crystal  space group  case  functional  remark  result
the gas-phase dissociation GeF(dmamp) → GeF + dmamp  -  dmamp: 1-dimethylamino-2-methyl-2-propoxo  ωB97M-V//ωB97X-D3(BJ)  not checked against measurements  bond dissociation energy at 0 K 4.73 eV
biaxially strained (−1.5%) clean Si(001)-(2×1)  -  reaction Sn (adatom) + Si (top layer) → Sn (top layer) + Si (adatom) (incorporation of an adatom), 2.29 nm² cell  r2SCAN+rVV10  not checked against measurements  incorporation energy (negative if favourable) 0.23 eV
La-substituted wurtzite Ga0.75Sc0.25N (8.33% cation-site substitution)  -  stress-free, one quasi-random Ga32Sc12La4N48 cell  r2SCAN+rVV10  -  effective coordination number of Ga 4.0; mean bond length of Ga 1.965 Å; effective coordination number of La 4.0; mean bond length of La 2.333 Å; effective coordination number of Sc 4.0; mean bond length of Sc 2.091 Å
alpha-quartz SiO2  P3_221  S_O-F_i, charge +1  r²SCAN  -  Bader charge of Si (one atom 2.3 Å from the defect's centre) 3.13 e; Bader charge of Si (one atom 2.4 Å from the defect's centre) 3.13 e; Bader charge of O (one atom 2.6 Å from the defect's centre) -1.59 e; Bader charge of O (mean over 3 atoms 2.7 Å from the defect's centre) -1.60 e; Bader charge of Si (mean over 2 atoms 3.0 Å from the defect's centre) 3.23 e; Bader charge of O (mean over 2 atoms 3.1 Å from the defect's centre) -1.60 e